Formula, System, Method, Remark, Interatomic distance between the reacting hydrogen and carbon atoms at the transition state [Å], Interatomic distance between the reacting ruthenium and oxygen atoms at the transition state [Å], Interatomic distance between the reacting oxygen and hydrogen atoms at the transition state [Å], Interatomic distance between the reacting ruthenium and carbon atoms at the transition state [Å]
a-SiO2 (4.1 OH/nm²), "reaction O-H* + Ru(tmm)(CO)3 → O-Ru(CO)3(tmm·H)* (Ru(tmm)(CO)3 = tricarbonyl(trimethylenemethane)ruthenium) at a full inhibitor layer of 2,2,6,6-tetramethyl-3,5-heptanedione (enol) (bound by Hthd + OH* → C11H19O2* + H2O; 1.4 per nm²), 1.45 nm² periodic slab model", r²SCAN+rVV10, an unconfirmed saddle; one patch of a glass that a learned potential made; the reference layer relaxed to a lower form; the slab has a lower form, 1.19, 3.09, 1.68, 2.47